r2SCAN+rVV10 shifted to the HSE06 gap predicts that chalcopyrite CuGaTe2 has a static refractive index n(0) of 3.19, a high-frequency dielectric constant of 10.2, a refractive index at a wavelength of 589 nm of 4.07, a Δn(λ → ∞) of 0.017, an optical anisotropy Δn (589 nm) of 0.023 and a lowest photon energy with direct absorption coefficient α_dir ≥ 1 μm⁻¹ of 1.45 eV. Measurements on it find a refractive index of 2.83 (at 2480 nm) and an electronic permittivity of 8 (298 K, from refractive index squared).

r2SCAN meta-GGA predicts that SrAu4Al8Si (space group I4/mmm) has a plasma frequency ωp of 4.30 eV, a √⟨v_F²⟩ of 8.05 ×10⁵ m/s, a bulk resistivity × electron mean free path of 22.9 ×10⁻¹⁶ Ω m², a ħω_p,min of 2.73 eV, a maximum Drude plasma frequency of 4.90 eV and an electrical resistivity times electron mean free path (ρ·λ) for transport along the best axis of 17.7 ×10⁻¹⁶ Ω m².

HSE06 hybrid DFT gives GaZrSbO6 (space group P42nm) a calculated band gap of 4.41 eV.

r2SCAN meta-GGA gives Fr2RaP2O6 (space group R-3m) an effective hole mass parallel to the ab plane of 2.1 m₀ and a hole effective mass along the c axis of 1.4 m₀.